BiHgSbS4 (Cm, No. 8) by r²SCAN+rVV10 -> frequency of the lowest-lying optical mode -15 cm⁻¹, highest zone-centre vibrational frequency including the LO shift 365 cm⁻¹
Ag2BiInTe4 (I-42m, No. 121) by r²SCAN+rVV10 -> frequency of the lowest-lying optical mode 16 cm⁻¹, highest zone-centre vibrational frequency including the LO shift 168 cm⁻¹
LiBeBr3 (C2/c) by r²SCAN+rVV10 -> frequency of the lowest-lying optical mode 55 cm⁻¹, highest zone-centre vibrational frequency including the LO shift 566 cm⁻¹, total bandwidth of hyperbolic dispersion 302 cm⁻¹, frequency of the softest polar mode 67 cm⁻¹
rock-salt PbS by r²SCAN+rVV10 -> frequency of the lowest-lying optical mode 61 cm⁻¹, highest zone-centre vibrational frequency including the LO shift 225 cm⁻¹